According to MACE-MPA-0 (machine-learned potential), tetragonal SrCu₂O₂ (I4₁/amd, No. 141) (ε_biax = -0.8% in the (001) plane) has an energy difference ΔE with respect to the unstrained lattice of 0.527 meV per atom and a mean biaxial stress (tension positive) of -0.710 GPa.
At the EAM (force field) level, Fe5Co6Pt2Ni (P4mm) (+3% uniaxial strain along [110]) shows an energy difference ΔE with respect to the unstrained lattice of 6.577 meV per atom and a uniaxial stress σ (positive in tension) of 6.126 GPa.
According to PET-MAD-S 1.6 (machine-learned potential), In3AlN4 (Pm) (-1.5% uniaxial strain along [010]) has an energy difference ΔE with respect to the unstrained lattice of 1.976 meV per atom and a uniaxial stress σ (positive in tension) of -2.964 GPa.
According to MEAM (force field), orthorhombic Pt₃Cu (Pmmm, No. 47) (+1.2% uniaxial deformation along [001]) has an energy difference ΔE with respect to the unstrained lattice of 0.841 meV per atom and a uniaxial stress σ (positive in tension) of 1.520 GPa.
At the PET-OMat-S (machine-learned potential) level, Ga3AlN4 (P3m1) (+1% biaxial strain in the (10-10) plane, other dimensions held) shows an energy difference ΔE with respect to the unstrained lattice of 3.028 meV per atom and a mean biaxial stress (tension positive) of 4.139 GPa.
According to SevenNet-l3i5 (machine-learned potential), monoclinic GeHf₂O₆ (C2, No. 5) (ε_biax = +2.4% in the (100) plane) has an energy difference ΔE with respect to the unstrained lattice of 2.706 meV per atom and a mean biaxial stress (tension positive) of 0.904 GPa.
At the DFT (PBE) level, pyrochlore Y2Hf2O7 (Fd-3m) (+0.5% uniaxial strain along [110]) shows an energy difference ΔE with respect to the unstrained lattice of 0.204 meV per atom and a uniaxial stress σ (positive in tension) of 1.166 GPa.
At the PET-OMat-S (machine-learned potential) level, trigonal Nb₃VC₂ (P3m1, No. 156) ([0001]–[112̄0] shear strain: +2.4%) shows an energy difference ΔE with respect to the unstrained lattice of 1.317 meV per atom and a σ_shear of 1.354 GPa.
According to r2SCAN+rVV10, trigonal AgInAsCl (P3m1, No. 156) (ε_biax = -2% in the (0001) plane) has an energy difference ΔE with respect to the unstrained lattice of 5.975 meV per atom and a mean biaxial stress (tension positive) of -1.746 GPa.
At the r2SCAN meta-GGA level, orthorhombic MgHf₂O₅ (Cmcm, No. 63) (-0.8% uniaxial deformation along [010]) shows an energy difference ΔE with respect to the unstrained lattice of 0.546 meV per atom and a uniaxial stress σ (positive in tension) of -1.760 GPa.
According to PET-OMAD-S (machine-learned potential), tetragonal ordered Hf₀.₅Zr₀.₅O₂ (P4̄m2, No. 115) (ε_biax = -0.8% in the (110) plane) has an energy difference ΔE with respect to the unstrained lattice of 1.766 meV per atom and a mean biaxial stress (tension positive) of -3.329 GPa.
At the SevenNet-0 (machine-learned potential) level, monoclinic LiMnO₂ (P2/c, No. 13) ([001]–[010] shear strain: +3%) shows an energy difference ΔE with respect to the unstrained lattice of 1.398 meV per atom and a σ_shear of 1.535 GPa.